Calculations on the neutral Te vacancy in KBa7Bi2SbTe3 (space group P1, #1) with r²SCAN+rVV10 yield a net magnetic moment of the vacancy supercell relative to the pristine supercell of 0.00 μ_B. With r2SCAN, we obtain for La2Th2UO10 (space group R-3m, #166) a compression modulus of 174 GPa. With r²SCAN+rVV10, we obtain for In2Se5 (space group C2, #5) an atomic volume of 28 Å³/atom. With r2SCAN, we obtain for Hf3N4 (space group I4/mmm, #139) a volumetric mass density of 11.11 g/cm³, a signed distance to the hull of all other phases (positive above) of 215 meV per atom, a cohesive energy per atom of 7.12 eV per atom and a DOS at E_F of 0.17 per eV per atom. Measurements on Hf3N4 (cubic (c-Hf3N4), I-43d) find a density of 13.06 g/cm³. Calculations on ZnPtO3 (space group R-3, #148) with r2SCAN yield a ΔE_f of -1.0 eV per atom. With r2SCAN, we obtain for the (10-1) surface of Cr2GeO5 (space group C2/c) (remark: may be polar) a surface energy of 1.6 J m⁻². With HSE06, we obtain for CaNdAlO4 (space group Cmmm, #65) (remark: without spin-orbit coupling) a HSE06 minimum same-k energy spacing from the lowest conduction band to the next near the conduction band minimum (up to 5 eV) of 1.63 eV. Calculations on Na5InO4 (space group Pmmn, #59) with r2SCAN yield a G of 24.3 GPa and a Young's modulus of 63.6 GPa. With r2SCAN, we obtain for SrFeO4 (space group I41/a, #88) a compression modulus of 77 GPa. Calculations on Re2P (space group Pnma, #62) with r2SCAN yield a volumetric mass density of 16.37 g/cm³, a signed distance to the hull of all other phases (positive above) of -54 meV per atom, a cohesive energy per atom of 6.46 eV per atom and a DOS at E_F of 0.42 per eV per atom. Experimentally, Re2P (Pnma) has a density of 16.4 g/cm³ (X-ray). With r2SCAN, we obtain for the (100) GeTe surface (space group P213, #198) a surface energy of 0.1 J m⁻². With r²SCAN+rVV10, we obtain for the (001) ZrS surface (space group P4/nmm, #129) a surface energy of 0.6 J m⁻². With r²SCAN+U, we obtain for NdBiO3 (space group P4/nmm, #129) a ΔE_f of -2.5 eV per atom. With r²SCAN+D4, we obtain for GeTe2 (space group P42/nmc, #137) (non-spin-polarized) a volumetric mass density of 5.50 g/cm³ and a DOS at E_F of 0.061 per eV per atom. With r²SCAN+rVV10, against HSE06's band edges, we obtain for the H interstitial in half-Heusler TiIrSb a donor level below the CBM of 0.41 eV, an energy of the defect's acceptor level (E_VBM = 0) of 1.29 eV, a min(E_T − E_V, E_C − E_T) for the deepest defect level of 0.41 eV and a ΔE_form(H_i, q = +1) at the VBM of 0.84 eV. Calculations on the H interstitial in Na2BiScTe4 (space group P2/m, #10) with r²SCAN+rVV10 yield a H–host binding energy for a single guest atom of -1.55 eV, an excess volume of the cell with one added H atom over the pristine cell of 4.0 Å^3 and a change in total cell magnetisation on addition of one hydrogen atom of 1 μ_B. Calculations on BaRh8Ga6Bi2 (space group P4/mmm, #123) with r2SCAN yield a G of 50 GPa and a Young's modulus of 128 GPa. Calculations on YBC (space group Cmcm) with PBEsol yield a magnetic moment of 0.0 Bohr magnetons per atom. Calculations on V2MoO8 (space group P21/m, #11) with r²SCAN+U yield a ΔE_f of -2.1 eV per atom. Calculations on SnSb3S3Br5 (space group P1, #1) with the study of doping limits (r²SCAN+rVV10, against HSE06's band edges) yield a p-type Fermi-level pinning energy above the valence-band maximum of 0.98 eV, an upper limit of the Fermi level under n-type doping, measured down from the CBM of 1.12 eV and a doping limit (lesser of n-type and p-type) of 0.98 eV. With r2SCAN, we obtain for KScO2 (space group R-3m, #166) a compression modulus of 109 GPa. Calculations on MoTeO6 (space group P21/c) with r²SCANh yield a ΔE_f of -1.5 eV per atom. Calculations on LaOBr (space group I4/mmm, #139) with r2SCAN yield a ΔE_f of -3.3 eV per atom. With r²SCAN+rVV10, we obtain for trigonal Ge2Sb2Te5 an average surface energy of the equilibrium crystal shape of 0.27 J m⁻², a percentage area of the main crystallographic form in the equilibrium habit of 50 %, a degree of flatness of the equilibrium particle shape of 2.12, an elongation of the equilibrium crystal shape of 1, a particle sphericity from the Wulff construction of 0.82 and an energy of formation of a 5 nm nanocrystal of -0.010 eV per atom.